Calculated properties

| Crystal | Symmetry | System | Theory | Result |
|---|---|---|---|---|
| Ba2Cu3S6V | #15 | - | MACE-MPA-0 (machine-learned potential) | heat of formation -1.1 eV atom⁻¹ |
| Au2Pd9Zn | #123 | substitutional Cu on the Pd site (site 1 of 4), 1 out of 18 | PET-OMat-S (machine-learned potential) | substitution energy -0.2 eV |
| HfNb2Ta2(11-20) surface | #166 | 11.7 Å thick | r2SCAN+SOC | density of states N(E) averaged over approximately EF ± 0.2 eV 1.398 states/eV per atom |
| CuBSe2 | Pna21 | - | r²SCAN | reciprocal of the direction-averaged inverse hole effective mass 0.406 m0 |
| C3HfO2Zr5 | #8 | - | r²SCAN | calculated band gap 0.0 eV |
| MgC2 | P42/mnm | (110) surface, 8.3 Å film | r2SCAN+rVV10 | IP 6.5 eV |
| BaNi3(11-20) surface | #166 | 8.1 Å thick | PBEsol | surface energy per unit area 1.4 J/m2 |
| Ti2SeS5 | Pm | - | r2SCAN+D3(BJ) | electron band mass 0.82 m0 |